| Formula | System | Theory | Remark | Nuclear quadrupole coupling constant C_Q of ¹⁷O [MHz] | Asymmetry η_Q of the quadrupole coupling tensor |
|---|---|---|---|---|---|
| low-density amorphous structure of InGaZnO4 at 5.53 grams per cubic centimetre | O atom (of a hydroxyl; neighbours Zn at 1.94 Å (which has 4 O), Ga at 2.02 Å (5 O); H at 0.964 Å; 0.96 Å from the defect) at interstitial H (charge -1; as a hydroxyl; nearest metals Zn at 2.4 Å, Zn at 2.4 Å, Ga at 2.5 Å, In at 2.9 Å and Ga at 2.9 Å) | LAK on r²SCAN geometries | such values missed their lab check; a learned potential made the glass; metals trap two of the electrons, and in HSE06 such forms are almost never as stable as charge +1; includes a lasting rearrangement of the glass; the sign means little, as η is near 1 | 6.45 | 0.95 |